[r2SCAN+rVV10 with HSE06 band edges] Rb2PbCl6(110)/cubic BN(110) interface: valence band step from BN to Rb2PbCl6 = -0.80 eV, conduction band step from BN to Rb2PbCl6 = -4.31 eV